[PBE] RuOsP4 [P21/c, #14] (remark: doubtful: it includes the strain energy of another functional's geometry): E_mix (ref. RuP2 and OsP2, both Pnnm) = -1.885 meV atom⁻¹
[PBE] Ru3OsP8 [C2/m, #12] (remark: doubtful: it includes the strain energy of another functional's geometry): E_mix (ref. RuP2 and OsP2, both Pnnm) = -1.089 meV atom⁻¹